DFT results

r2SCAN with HSE06 band edges run on Zr on Si(111) finished: barrier height ΦBn = 0.360 eV, barrier height ΦBp = 0.759 eV; vs experimental value: Zr on Si: Schottky barrier for electrons = 0.55 eV (n-type), Schottky barrier for holes = 0.55 eV ((111) face, p-type, polycrystalline contact, photoresponse)
r2SCAN+rVV10 with HSE06 band edges run on cubic Fe(111)/rhombohedral Al2O3(0001) Schottky contact (remark: this method failed a lab check: a barrier's change between two metals on one substrate) finished: barrier height ΦBn = 3.45 eV, barrier height ΦBp = 4.74 eV
r2SCAN+rVV10 with HSE06 band edges run on α-Ga(001)/hexagonal GaN(11-20) Schottky contact (remark: this method failed a lab check: a barrier's change between two metals on one substrate) finished: barrier height ΦBn = 0.917 eV, barrier height ΦBp = 2.28 eV
r2SCAN with HSE06 band edges run on SiGe(001)–Lu5Si3 interface finished: barrier height ΦBn = 0.217 eV, barrier height ΦBp = 0.817 eV
r2SCAN+rVV10 with HSE06 band edges run on La2O3(0001) (A-type sesquioxide type)–Ir(001) interface finished: barrier height ΦBn = 2.72 eV
r2SCAN+rVV10 with HSE06 band edges run on α-Ga(111)/cubic C(110) Schottky contact, lattice match 3 (remark: this method failed a lab check: a barrier's change between two metals on one substrate) finished: barrier height ΦBn = 4.31 eV, barrier height ΦBp = 0.991 eV
r2SCAN+rVV10 with HSE06 band edges run on cubic FeCo(110)/antifluorite Li2O(111) Schottky contact (remark: this method failed a lab check: a barrier's change between two metals on one substrate) finished: barrier height ΦBn = 4.68 eV, barrier height ΦBp = 1.98 eV
r2SCAN+rVV10 with HSE06 band edges run on Ta2O5(100) (B-type pentoxide type)–W(110) interface finished: barrier height ΦBn = 1.24 eV; vs experimental value: W on Ta2O5 (amorphous): Schottky barrier for electrons = 0.88 eV (film, effective barrier, top interface, sputtered W on Ta2O5, I-V temperature dependence)
r2SCAN+rVV10 with HSE06 band edges run on tetragonal CoPt(001)/rhombohedral Ca2AsI(10-11) Schottky contact (remark: this method failed a lab check: a barrier's change between two metals on one substrate) finished: barrier height ΦBn = 0.805 eV, barrier height ΦBp = 1.30 eV
r2SCAN+rVV10 with HSE06 band edges run on cubic TaIr3(100)/zinc-blende AlSb(100) Schottky contact (remark: this method failed a lab check: a barrier's change between two metals on one substrate) finished: barrier height ΦBn = 0.973 eV, barrier height ΦBp = 0.581 eV
r2SCAN+rVV10 with HSE06 band edges run on fcc Pt(100)/trigonal Sm2O2S(0001) Schottky contact, lattice match 2 (remark: this method failed a lab check: a barrier's change between two metals on one substrate; 4f levels left out) finished: barrier height ΦBn = 1.91 eV, barrier height ΦBp = 2.03 eV
r2SCAN+rVV10 with HSE06 band edges run on body-centered tetragonal In(001)/cubic Lu2O3(100) Schottky contact (remark: this method failed a lab check: a barrier's change between two metals on one substrate) finished: barrier height ΦBn = 1.65 eV, barrier height ΦBp = 4.06 eV
r2SCAN+rVV10 with HSE06 band edges run on cubic FeCo(110)/rhombohedral Ba3As2O8(01-12) Schottky contact (remark: this method failed a lab check: a barrier's change between two metals on one substrate) finished: barrier height ΦBn = 2.09 eV, barrier height ΦBp = 4.18 eV
r2SCAN with hybrid band edges run on amorphous Al0.9Y0.1O1.5 on 4H-SiC (remark: a learned potential made the glass; this method failed a lab check: barrier for electrons) finished: conduction band offset (Al0.9Y0.1O1.5 relative to 4H-SiC) = 0.929 eV
r2SCAN+rVV10 with HSE06 band edges run on Fm-3m TaN(100) on Ia-3 Sc2O3(100) (remark: this method failed a lab check: a barrier's change between two metals on one substrate) finished: barrier height ΦBn = 1.69 eV, barrier height ΦBp = 4.00 eV
r2SCAN with HSE06 band edges run on BAs(110)–W interface (remark: this method failed a lab check: a barrier's change between two contacts on one III–V crystal; this method failed a lab check: a barrier's change between two nitrides or other such compounds on Si or Ge) finished: barrier height ΦBn = 1.33 eV, barrier height ΦBp = 0.434 eV
r2SCAN+rVV10 with HSE06 band edges run on P42/nmc Nb4O5(201) on F-43m BeS(111)B, fit 2 (remark: this method failed a lab check: a barrier's change between two metals on one substrate) finished: barrier height ΦBn = 1.28 eV, barrier height ΦBp = 2.80 eV
r2SCAN with HSE06 band edges run on Si(001)–Ir2Si interface finished: barrier height ΦBn = 0.742 eV, barrier height ΦBp = 0.377 eV
r2SCAN+rVV10 with HSE06 band edges run on hexagonal Ti(10-11)/cubic RbI(100) Schottky contact (remark: this method failed a lab check: a barrier's change between two metals on one substrate) finished: barrier height ΦBn = 0.944 eV, barrier height ΦBp = 3.66 eV
r2SCAN+rVV10 with HSE06 band edges run on hexagonal NbSe2(0001)/tetragonal SnO2(101) Schottky contact (remark: this method failed a lab check: a barrier's change between two metals on one substrate) finished: barrier height ΦBn = 0.473 eV, barrier height ΦBp = 2.38 eV
r2SCAN+rVV10 with HSE06 band edges run on In(101)/monolayer ZrS2 (remark: this method failed a lab check: a barrier's change between two contacts, against spectra) finished: barrier height ΦBn = 0.283 eV, barrier height ΦBp = 1.70 eV
r2SCAN+rVV10 with HSE06 band edges run on P42/mnm IrO2(101) on P63mc MgTe(10-10) (remark: this method failed a lab check: a barrier's change between two metals on one substrate) finished: barrier height ΦBn = 2.38 eV, barrier height ΦBp = 0.732 eV
r2SCAN+rVV10 with HSE06 band edges run on P42/mnm TaO2(100) on P-3m1 MgI2(01-11), fit 3 (remark: this method failed a lab check: a barrier's change between two metals on one substrate) finished: barrier height ΦBn = 1.99 eV, barrier height ΦBp = 2.15 eV
r2SCAN+rVV10 with HSE06 band edges run on delafossite PtCoO2(0001)/orthorhombic AlGaN2(100) [wurtzite (11-20)] Schottky contact (remark: this method failed a lab check: a barrier's change between two metals on one substrate) finished: barrier height ΦBn = 2.99 eV, barrier height ΦBp = 1.39 eV
r2SCAN with HSE06 band edges run on Sc on GaAs(110) (remark: this method failed a lab check: a barrier's change between two contacts on one III–V crystal; this method failed a lab check: a barrier's change between two nitrides or other such compounds on Si or Ge) finished: barrier height ΦBn = 0.385 eV, barrier height ΦBp = 0.841 eV; vs experimental value: Sc on GaAs: Schottky barrier for electrons = 0.71 eV (film, 1e+16 carriers per cm³, MOCVD-grown GaAs, metal deposited in UHV, I-V)
r2SCAN with HSE06 band edges run on Si(110)–GdSi2 interface (remark: 4f levels left out) finished: barrier height ΦBn = 0.764 eV, barrier height ΦBp = 0.355 eV; vs experimental value: GdSi2 on Si: Schottky barrier for electrons = 0.38 eV (n-type), Schottky barrier for holes = 0.71 eV (p-type Si, not corrected for image force, I-V)
r2SCAN+rVV10 with HSE06 band edges run on cubic V3Sn(110)/cubic C(110) Schottky contact, lattice match 2 (remark: this method failed a lab check: a barrier's change between two metals on one substrate) finished: barrier height ΦBn = 4.15 eV, barrier height ΦBp = 1.16 eV
r2SCAN+rVV10 with HSE06 band edges run on hexagonal Ti(10-10)/cubic SrS(100) Schottky contact (remark: this method failed a lab check: a barrier's change between two metals on one substrate) finished: barrier height ΦBn = 0.0770 eV, barrier height ΦBp = 3.34 eV
r2SCAN+rVV10 with HSE06 band edges run on R-3m Pt3Te4(0001) on P63mc AlN(0001)A, fit 2 (remark: this method failed a lab check: a barrier's change between two metals on one substrate) finished: barrier height ΦBn = 2.41 eV, barrier height ΦBp = 3.24 eV
r2SCAN with hybrid band edges run on BeZrO3 deposited on 4H-SiC (remark: a learned potential made the glass; this method failed a lab check: barrier for electrons) finished: conduction band offset (BeZrO3 relative to 4H-SiC) = 0.742 eV
r2SCAN+rVV10 with HSE06 band edges run on cubic HfN(100)/cubic ZnS(110) Schottky contact (remark: this method failed a lab check: a barrier's change between two metals on one substrate) finished: barrier height ΦBn = 1.23 eV, barrier height ΦBp = 2.18 eV
r2SCAN+rVV10 with HSE06 band edges run on orthorhombic YGe3(010)/cubic BAs(110) Schottky contact, lattice match 3 (remark: this method failed a lab check: a barrier's change between two metals on one substrate) finished: barrier height ΦBn = 1.36 eV, barrier height ΦBp = 0.389 eV